## wurtzite GaN [P6_3mc], Ni_i defect, ground-state configuration in each charge state
HSE06 results
remark: not checked against measurements
(+/0) level relative to the valence band maximum: 2.38 eV
pressure derivative of the (+1/0) level position above the valence-band maximum: 11 meV/GPa
∂(E_CBM − ε(+1/0))/∂P: 27 meV/GPa